Calculated properties

Compound; Space group; Functional; Energy of formation [eV per atom]
cubic Cs₄KCd₃F₁₂; Im3̄m; r2SCAN meta-GGA; -2.65
HfRu4Al3; Pmmm; r2SCAN meta-GGA; -0.74
Sr3In2Si2; Immm; r2SCAN meta-GGA; -0.51
cubic K₂Mn₂(SO₄)₃; -; r2SCAN+U; -1.97
monoclinic KCo₂ScCl₈; C2/m; r2SCAN+U+rVV10; -1.65
tetragonal ThMn₂Ge₂; I4/mmm; r2SCAN meta-GGA; -0.60
tetragonal PaPdPN; P4/nmm; r2SCAN meta-GGA; -1.37
tetragonal TiVSn; I4/mmm; r2SCAN meta-GGA; -0.23